Tantalum-site potassium in hexagonal TaN (P-62m) (most favorable crystallographically distinct site, rich conditions limited only by the pure elements or spontaneous vacancies, no other intermetallics or compounds included) was studied in RPBE on r2SCAN geometries (remark: not checked against measurements; may not be converged with the cell's size), where its solution energy (Ta-rich, K from bulk K) equals 5.18 eV and its solution energy (N-rich, K from bulk K) equals 3.21 eV.

A platinum interstitial in trigonal Ta2N (P-31m) was studied in PBEsol on r2SCAN geometries (remark: not checked against measurements), where its solution energy (against bulk Pt) equals 5.71 eV.

Within r2SCAN+rVV10 on r2SCAN geometries, an extra Fe atom in organosilicate low-k glass (SiCOH) with one methyl group bonded to each Si (charge state q = 0, lowest-energy site per supercell, averaged over supercells) (remark: not checked against measurements; the glass is a bond-switching model) is found to have a solution energy (against bulk Fe) of 3.29 eV and a solution energy (against a free Fe atom) of -1.60 eV.

Within r2SCAN+rVV10 on r2SCAN geometries, Rh_i in amorphous Sc2O3 (q = +3, E_F = E_g/2 above the VBM, average of the lowest-energy sites of all cells) (remark: not checked against measurements; a learned potential made the glass) is found to have a solution energy (against bulk Rh) of 2.81 eV and a solution energy (against a free Rh atom) of -2.98 eV.

Within PBEsol on r2SCAN geometries, Au on Ni's site in NiSi2 (Fm-3m) (remark: not checked against measurements) is found to have a solution energy (against bulk Au and bulk Ni) of 2.58 eV.

Within rev-vdW-DF2 on r2SCAN+rVV10 geometries, one H2 molecule in a-Y2Si2O7 (deepest energy well in a single cell, centered 2.44 Å from the closest atom of the undisturbed matrix, with a closest contact of 2.24 Å between H and O) (remark: not checked against measurements; a learned potential made the glass) is found to have a solution energy (from the free gas, negative if bound) of -0.07 eV.

Within RPBE on r2SCAN geometries, zirconium-site zinc in cubic ZrC (Fm-3m) (chemical potentials bounded by the elemental phases or spontaneous vacancy formation, competing compounds not considered) (remark: not checked against measurements) is found to have a solution energy (Zr-rich, Zn from bulk Zn) of 5.27 eV and a solution energy (C-rich, Zn from bulk Zn) of 4.39 eV.

Within RPBE on rescaled r2SCAN geometries, a boron interstitial in orthorhombic ZrSi2 (Cmcm) (B replaces Si and the displaced Si goes off-lattice (lowest-energy site), 3 Si neighbours, vs. α-rhombohedral B) (remark: not checked against measurements) is found to have a solution energy (without zero-point energy) of 2.36 eV.

Within r2SCAN+rVV10 on rescaled r2SCAN geometries, one P atom captured by the Ta monovacancy in cubic TaC (Fm-3m) (vacancy creation plus P insertion beside 3 C, PH3 dissociating to supply P and give off H2, removed Ta at the pure element's chemical potential) (remark: not checked against measurements) is found to have a solution energy (without zero-point energy) of 4.51 eV and a solution energy (with zero-point energy from r2SCAN) of 4.33 eV.

Within PBEsol on r2SCAN geometries, a gold interstitial in hexagonal WC (P-6m2) (remark: not checked against measurements; it pushes an atom of C off its site) is found to have a solution energy (against bulk Au) of 13.17 eV.

Within RPBE on r2SCAN geometries, Cd on N's site in Ta4N5 (I4/m) (the lowest of the inequivalent sites) (remark: not checked against measurements) is found to have a solution energy (against bulk Cd and N2) of 5.23 eV.

Within PBEsol on r2SCAN geometries, tungsten-site iridium in cubic WN (Pm-3m) (remark: not checked against measurements) is found to have a solution energy (against bulk Ir and bulk W) of 2.22 eV.

Titanium-site gallium in hexagonal TiB2 (P6/mmm) (chemical potentials bounded by the elemental phases or spontaneous vacancy formation, competing compounds not considered) was studied in RPBE on r2SCAN geometries (remark: not checked against measurements; may not be converged with the cell's size), where its solution energy (Ti-rich, Ga from bulk Ga) equals 5.33 eV and its solution energy (B-rich, Ga from bulk Ga) equals 2.23 eV.

Within r2SCAN+rVV10 on r2SCAN geometries, an extra Ag atom in amorphous SiO2 of ordinary density, built by bond switching (charge 0, mean over cells' lowest sites) (remark: not checked against measurements; the glass is a bond-switching model) is found to have a solution energy (against bulk Ag) of 2.64 eV and a solution energy (against a free Ag atom) of -0.53 eV.

Aluminum-site zinc in trigonal Ni2Al3 (P-3m1) (most favorable crystallographically distinct site) was studied in r²SCAN (remark: not checked against measurements), where its solution energy (against bulk Zn and bulk Al) equals 0.84 eV.

Fe on N's site in Ti2N (P42/mnm) was studied in optB86b-vdW on r2SCAN geometries (remark: not checked against measurements), where its solution energy (against bulk Fe and N2) equals 6.25 eV.